Simulation summary

## trigonal Te (P3121), interstitial Mo
DFT-HSE06 results
distance from the Mo atom to its nearest neighbour, Te (charge +2): 2.68 Å
distance from the Mo atom to its nearest neighbour, Te (charge +1): 2.66 Å
distance from the Mo atom to its nearest neighbour, Te (charge 0): 2.64 Å
distance from the Mo atom to its nearest neighbour, Te (charge -2): 2.71 Å